triclinic Mo3(P2O7)2 [P-1] / r²SCAN+U / density: 3.99 g/cm³ / energy above competing phases: 58 meV/atom
rhombohedral Ga7Se10 [R32] / r²SCAN+rVV10 / density: 4.97 g/cm³ / energy above competing phases: 2 meV/atom / cohesive energy: 3.51 eV/atom
Tm11Sb2Te20 [P2/m] / r²SCAN / density: 6.88 g/cm³ / energy above competing phases: 26 meV/atom / states at Fermi level: 0.26 per eV per atom
δ′-LiAl3 [Pm-3m] / r²SCAN / density: 2.28 g/cm³ / energy above competing phases: 12 meV/atom / cohesive energy: 3.17 eV/atom / states at Fermi level: 0.30 per eV per atom
tetragonal AgZnTe2 [I-42d] / r²SCAN / density: 5.98 g/cm³ / energy above competing phases: 97 meV/atom / cohesive energy: 2.45 eV/atom / states at Fermi level: 0.72 per eV per atom
trigonal KLa3NiPtTe3 [P-3m1] / r²SCAN+rVV10 / density: 6.53 g/cm³ / cohesive energy: 4.96 eV/atom / states at Fermi level: 0.438 per eV per atom
cubic Ag2Ta2O7 [Fd-3m] / r²SCAN / density: 8.15 g/cm³ / energy above competing phases: 72 meV/atom / cohesive energy: 5.74 eV/atom / states at Fermi level: 0.31 per eV per atom
NiCr2O4 [Imma] / r²SCAN+U / density: 5.21 g/cm³ / energy above competing phases: 22 meV/atom; vs experiment: NiCr2O4 (spinel, Fd-3m): density = 5.27 g/cm³